First-principles data

Sr2HfTiO6 [I4/m], +3% (001) biaxial strain by PBEsol → cell length a 5.768 Å, lattice parameter c 7.912 Å, ρ_calc 6.277 g cm⁻³, mean nearest-neighbor separation 2.118 Å, minimum first-shell coordination distance d_min of O 1.919 Å, longest O bond length in the first coordination shell 2.096 Å
NbFeB [P-62m] by PBEsol → density of electronic states g(E) within roughly 0.2 eV on either side of the Fermi level 0.689 states/eV per atom